According to PET-OMat-S (machine-learned potential), orthorhombic intermetallic Ta<sub>2</sub>Nb<sub>2</sub>Ru<sub>5</sub> (Immm) has an E<sub>f</sub> of -0.19 eV atom⁻¹.
According to HSE06, monoclinic intermetallic MgAl (C2/m) has a calculated E<sub>gap</sub> of 0.00 eV. In the lab, MgAl (phase not stated) shows a band gap of 0 eV (metallic, no gap).
According to r²SCAN, rhombohedral CuScSeTe (R3m) has an a-axis lattice constant of 4.345 Å, a c lattice constant of 19.86 Å, a crystal density of 4.834 g/cm³, an average nearest-neighbor distance of 2.577 Å, a shortest Se nearest-neighbour distance of 2.550 Å and a longest center-to-vertex distance in the Se coordination polyhedron of 2.639 Å.
At the r²SCAN level, rhombohedral NiGe<sub>3</sub>S<sub>2</sub>Te<sub>2</sub> (R-3m) (keeping the SnGe<sub>3</sub>S<sub>2</sub>Te<sub>2</sub> lattice) shows a net spin moment of 0.25 Bohr magnetons per atom.
According to HSE06, CsCl-type CaO has a calculated E<sub>gap</sub> of 4.49 eV. Experiment gives CaO (NaCl type, Fm-3m) a band gap of 7.0 eV (approximate value).
At the PBEsol level, LaZn4Ga2 (Cmmm) shows a frequency of the lowest Γ-point optical mode (negative values denote imaginary frequencies) of 40.92 cm^-1.
According to PBEsol, Mg5AgIn (P4/mmm) has a volume of 21.8 Å3/atom.
At the r2SCAN+SOC level, hexagonal intermetallic ZrAl<sub>2</sub> (P6<sub>2</sub>22) shows a near-Fermi-level density of states (DOS, window half-width ≈ 0.2 eV) of 1.000 states/eV per atom.
According to LDA, NaScTe2 (P63/mmc) has a m<sub>e</sub>* of 0.52 m0.
According to r2SCAN-L, tetragonal intermetallic CoRu<sub>2</sub>Au (P4/mmm) (remark: doubtful) has an E<sub>f</sub> of 0.35 eV atom⁻¹.
At the MACE-MPA-0 (machine-learned potential) level, rhombohedral intermetallic MnFeCo<sub>4</sub>Ga<sub>2</sub> (R3m) (R3m-type order, 75% pairs of dissimilar atoms) shows a v<sub>t</sub> (polycrystal) of 3.247 km/s and a Debye temperature Θ<sub>D</sub> from the average sound velocity of 472.6 K.
At the r²SCAN level, BaSrSnS4 (P21/m) shows an E<sub>f</sub> of -1.66 eV atom⁻¹.
At the r²SCAN level, NaLi2Y3S6 (C2/m) shows a volume of 21.2 Å3/atom.
According to rev-vdW-DF2, trigonal Hf<sub>2</sub>NbS<sub>3</sub>Te<sub>3</sub> (P3m1) (-1% biaxial strain parallel to (0001)) has a near-Fermi-level density of states (DOS, window half-width ≈ 0.2 eV) of 0.527 states/eV per atom, an energy relative to the unstrained structure of 2.039 meV atom⁻¹ and an average in-plane normal stress (+ tensile, − compressive) of -1.232 GPa.
At the r²SCAN level, trigonal Ti<sub>6</sub>In<sub>2</sub>N (titanium indium nitride) (P-3m1) (at 1.5 GPa) shows a relative volume variation of -1.150 %.
According to PET-OMat-S (machine-learned potential), monoclinic intermetallic MnCo<sub>2</sub>Pt<sub>4</sub>Ni (P2/m) has a Hill shear modulus of 107.9 GPa, a Young's modulus E in the Hill approximation of 251.6 GPa, a ν<sub>VRH</sub> of 0.167, a longitudinal sound velocity v<sub>l</sub> (polycrystalline) of 4.119 km/s, a v<sub>t</sub> (polycrystal) of 2.605 km/s and a Debye temperature Θ<sub>D</sub> from the average sound velocity of 360.9 K.
According to HSE06, hexagonal intermetallic U<sub>2</sub>Hf (P6/mmm) has a calculated E<sub>gap</sub> of 0.00 eV.
According to PET-OMAD-S (machine-learned potential), La3YSc2O6 (C2/m) has a volume of 19.9 Å3/atom.
According to r²SCAN, β-BiI (C2/m) (remark: doubtful: it includes the strain energy of another functional's geometry) has an E<sub>f</sub> of -0.46 eV atom⁻¹. When BiI (C2/m) is measured, the formation enthalpy is -13.33 kcal/mol (298 K).
According to PBEsol, orthorhombic Ge<sub>2</sub>Si<sub>3</sub> (Imma) (+1% biaxial strain parallel to (010)) (remark: doubtful: the gap is so narrow that the bands may be inverted) has a m<sub>e</sub>* of 0.18 m0.
At the PBEsol level, Rh2Ni3 (I4/mmm) (remark: without LO-TO splitting) shows a highest phonon wavenumber at q = 0 (without LO–TO splitting) of 272 cm^-1.
At the PBEsol+DMFT level, orthorhombic CrV<sub>2</sub>CN<sub>2</sub> (Fmmm) (+1% biaxial strain parallel to (001)) shows a highest long-lived on-site d-electron moment in the paramagnetic (PM) phase of 0.937 μ_B, a largest instantaneous d-shell magnetic moment of 2.080 μ_B and a quasiparticle mass renormalisation of 1.771.
According to SevenNet-l3i5 (machine-learned potential), tetragonal ScMnSi (scandium manganese silicide) (P4/nmm) has an elastic stiffness coefficient c<sub>44</sub> of 35.06 GPa and a ν<sub>VRH</sub> of 0.380.
According to rev-vdW-DF2, As8S9 (R-3m) has a calculated E<sub>gap</sub> of 0.00 eV.